Calculated properties

Li₂Ta₄O₁₁ [R3̄c] / Meep, on r2SCAN with the gap of HSE06 / efficiency of a flat lens's zone at 532 nm: 33.9 %
Sr₂CaO₃ [P3̄m1] / Meep, on r2SCAN with the gap of HSE06 / efficiency of a flat lens's zone at 532 nm: 18.9 %
PbTi3O7 [P21/m], gap: G0W0, wavelength: 532, pitch: 239, height: 266 / Meep, on r2SCAN with the gap of G0W0 from r2SCAN / efficiency of a flat lens's zone at 532 nm: 48.9 %
GaN / Meep, on r2SCAN with the gap of HSE06 / efficiency of a flat lens's zone at 532 nm: 45.4 %
Sr₂Bi₄Ti₅O₁₈ [Aea2] / Meep, on r2SCAN with the gap of HSE06 / efficiency of a flat lens's zone at 532 nm: 51.3 %
alpha-SrTa₂O₆ / Meep, on r2SCAN with the gap of HSE06 / efficiency of a flat lens's zone at 532 nm: 31.9 %
double perovskite Sr₂CaMoO₆ / Meep, on r2SCAN with the gap of HSE06 / efficiency of a flat lens's zone at 532 nm: 38.2 %
Ba2Bi2O5 [P21/c] / Meep, on r2SCAN+rVV10 with the gap of HSE06 / efficiency of a flat lens's zone at 532 nm: 46.1 %
Tl₂Te₃O₇ [P1̄] / Meep, on r2SCAN with the gap of HSE06 / efficiency of a flat lens's zone at 532 nm: 43.3 %
BaZn₇O₈ [P3m1] / Meep, on r2SCAN with the gap of HSE06 / efficiency of a flat lens's zone at 532 nm: 31.6 %
HgMoO₄ [C2/c] / Meep, on r2SCAN with the gap of HSE06 / efficiency of a flat lens's zone at 532 nm: 48.5 %
Zn2TiO4 [P4322] / Meep, on r2SCAN+rVV10 with the gap of HSE06 / efficiency of a flat lens's zone at 532 nm: 36.5 %
Ga2Te3 [Cc], gap: G0W0, wavelength: 532, pitch: 239, height: 266 / Meep, on r2SCAN with the gap of G0W0 from r2SCAN / efficiency of a flat lens's zone at 532 nm: 11 %
Na4TiO4 [P-1] / Meep, on r2SCAN with the gap of HSE06 / efficiency of a flat lens's zone at 532 nm: 13 %
Zn₂SiO₄-II / Meep, on r2SCAN+rVV10 with the gap of HSE06 / efficiency of a flat lens's zone at 532 nm: 14.7 %
CsGeTaS₅ [P1̄], gap: G0W0, wavelength: 532, pitch: 239, height: 266 / Meep, on r2SCAN with the gap of G0W0 from r2SCAN / efficiency of a flat lens's zone at 532 nm: 42.5 %
LiBaAs [P6̄m2] / Meep, on r2SCAN with the gap of HSE06 / efficiency of a flat lens's zone at 532 nm: 10 %
Na₂TeO₃ [P2₁/c] / Meep, on r2SCAN with the gap of HSE06 / efficiency of a flat lens's zone at 532 nm: 19.9 %
Na2SeO4 [Fddd] / Meep, on r2SCAN with the gap of HSE06 / efficiency of a flat lens's zone at 532 nm: 9.5 %
SrBi₂Ta₂O₉ [I4/mmm] / Meep, on r2SCAN with the gap of HSE06 / efficiency of a flat lens's zone at 532 nm: 46.3 %
β-TeO₃ / Meep, on r2SCAN with the gap of HSE06 / efficiency of a flat lens's zone at 532 nm: 35 %
chalcopyrite BeSiAs₂, gap: own, wavelength: 532, pitch: 239, height: 266 / Meep, on r2SCAN+rVV10 / efficiency of a flat lens's zone at 532 nm: 78.1 %
Ba2HfTiO6 [P4mm], gap: HSE06, wavelength: 532, pitch: 239, height: 266 / Meep, on r2SCAN with the gap of HSE06 / efficiency of a flat lens's zone at 532 nm: 35 %
Ruddlesden–Popper K₂La₂Ti₃O₁₀ / Meep, on r2SCAN with the gap of HSE06 / efficiency of a flat lens's zone at 532 nm: 35.7 %